When SrFeCoSi₂ (space group I4̄m2) (+0.75% biaxial strain in the (001) plane) is calculated with DFT-r2SCAN, the strain along the (001) plane normal is -0.717 %. We ran DFT-r2SCAN on WAl₅ (space group R32) (+3.6% uniaxial strain along [1-100], other dimensions held) and found that its calculated E_gap is 0.00 eV. When KMgAs (space group P4/nmm) is calculated with DFT-r2SCAN, the κ_l,avg (300 K) is 4.512 W/(m K), the phonon thermal conductivity perpendicular to the c-axis at room temperature is 5.844 W/(m K), the lattice contribution to the c-axis thermal conductivity at room temperature is 1.847 W/(m K) and the mean phonon thermal conductivity κ_ph at room temperature, excluding phonon-isotope scattering is 4.598 W/(m K). When LiZrNO (space group Pmmn) (on the lattice of LiTiNO) is calculated with DD-PBE0 (remark: doubtful: a control may not isolate what it is meant to, or may not be quite as described), the calculated E_gap is 1.77 eV. When ordered CuSn₀.₅Si₀.₅P₂ (space group I4̄) is calculated with WC (remark: doubtful: it includes the strain energy of another functional's geometry), the formation enthalpy is -0.08 eV per atom. When RuAl₂ (space group I4/mmm) (+2.25% uniaxial strain along [001]) is calculated with DFT-PBEsol, the softest optical mode frequency at q = 0 (negative if unstable) is 242.3 cm-1. We ran DFT-PBEsol on CaSnS₂ (space group P4/mmm) and found that its softest optical mode frequency at q = 0 (negative if unstable) is 66.76 cm-1. When SiSn (space group Cm) is calculated with DFT-PBEsol, the atomic volume is 21.1 A^3/atom. We ran DFT-HSE06 on HfScB4 (space group P6/mmm) and found that its density of states within about 0.2 eV of the Fermi energy is 0.180 states/eV per atom, its isotropic shear modulus μ (Hill approximation) is 243.8 GPa, its polycrystalline Young's modulus (Hill) is 539.2 GPa, its elastic stiffness coefficient c11 is 599.2 GPa, its elastic stiffness coefficient c12 is 46.71 GPa and its elastic stiffness coefficient c13 is 81.33 GPa. We ran DFT-r2SCAN on YMn₂O₆ (space group P3̄1m) and found that its formation enthalpy is -2.43 eV per atom. When Cu4Al (space group C2/m) is calculated with SevenNet-l3i5 (machine-learned potential), the atomic volume is 12.3 A^3/atom. When Rh₃Sn (space group I4/mmm) (-3% biaxial strain in the (100) plane) is calculated with DFT (LDA), the density of states within about 0.2 eV of the Fermi energy is 1.341 states/eV per atom and the average band velocity magnitude at E_F is 1.996 10⁵ m/s.